Calculated properties

crystal & symmetry & theory & remark & E − E(C2/m) [meV/atom] \\
\hline
gallium sesquioxide (Ga$_{2}$O$_{3}$) & P6$_{3}$/mmc, #194 & DFT-HSE06 & doubtful: it includes the strain energy of another functional's geometry & 86.60 \\
AlNbO4 & F-43m & DFT-r2SCAN & - & 113.6 \\